Calculated properties

TaMn2Ga (Fm-3m, cubic) | MACE-MPA-0 (machine-learned potential) | bulk modulus: 199 GPa